First-principles data

With r²SCAN+D3(BJ), we obtain for an arsenic-for-sulfur substitution (As$_{\mathrm{S}}$) in Hf2 S1 Se5 Ti1 in P3m1, no. 156 (1 in 4) an energy of substitution of 2.78 eV.

Calculations on a silicon-for-phosphorus substitution (Si$_{\mathrm{P}}$) in Au1 Ca1 P1 in P6$_3$/mmc, no. 194 (1 in 8) with rVV10 (remark: doubtful: it includes the strain energy of another functional's geometry) yield an energy of substitution of 0.74 eV.

Calculations on Si substituting for Ga in In3Ga2AlAs6 in Pmm2 (1 in 4) with r2SCAN (remark: doubtful) yield an energy of substitution of 1.49 eV.

With rVV10, we obtain for an antimony-for-phosphorus substitution (Sb$_{\mathrm{P}}$) (site 1 of 6) in As1 Ga3 In4 P6 in R3m, no. 160 (1 in 18) (remark: doubtful: it includes the strain energy of another functional's geometry) an energy of substitution of 0.34 eV.

Calculations on Cr substituting for Fe (next to 4 Co, 4 Fe, 2 Ni and 2 Pt) in Fe4CoPtNi2 in Pmm2 (1 in 16) with MACE-MPA-0 (machine-learned potential) yield an energy of substitution of 0.31 eV.

With r2SCAN, we obtain for an aluminum-for-cobalt substitution (Al$_{\mathrm{Co}}$) in Co1 W1 in P6$_3$/mmc, no. 194 (1 in 18) an energy of substitution of -0.44 eV.

Calculations on As substituting for N in rock-salt YN in Fm-3m (1 in 27) with HSE06 yield an energy of substitution of 2.97 eV.

Calculations on a thallium-for-cadmium substitution (Tl$_{\mathrm{Cd}}$) in orthorhombic cadmium metastannate (1 in 8) with HSE06 yield an energy of substitution of 2.25 eV.

Calculations on an indium-for-aluminum substitution (In$_{\mathrm{Al}}$) in Al1 La5 Pd2 in Fmmm, no. 69 (1 in 4) with r2SCAN yield an energy of substitution of -0.61 eV.

Calculations on a silicon-for-arsenic substitution (Si$_{\mathrm{As}}$) in As1 C2 Sn1 Zr4 in P$\bar{6}$m2, no. 187 (1 in 4) with r2SCAN yield an energy of substitution of 1.65 eV.

With PBEsol, we obtain for a gold-for-silicon substitution (Au$_{\mathrm{Si}}$) in D03 triiron silicide (1 in 8) an energy of substitution of 2.94 eV.

Calculations on a nickel-for-zinc substitution (Ni$_{\mathrm{Zn}}$) in Hf4 In1 N2 Zn1 in P$\bar{6}$m2, no. 187 (1 in 4) with HSE06 yield an energy of substitution of 0.43 eV.

With PBEsol, we obtain for Ga substituting for Pt in Fe4Pt in I4/m (1 in 5) an energy of substitution of -0.20 eV.

Calculations on an arsenic-for-silicon substitution (As$_{\mathrm{Si}}$) (9-fold site) in Nb$_5$Si$_3$ (pentaniobium trisilicide) in Fmmm, no. 69 (1 in 12) with PBEsol yield an energy of substitution of 0.53 eV.

Calculations on In substituting for Pd in Ba8Pd3Cu in R-3m (1 in 6) with r2SCAN yield an energy of substitution of 1.10 eV.

With PET-OMat-S (machine-learned potential), we obtain for a copper-for-zinc substitution (Cu$_{\mathrm{Zn}}$) (site 2 of 5) in Cd2 Te7 Zn5 in P1, no. 1 (1 in 10) an energy of substitution of 0.89 eV.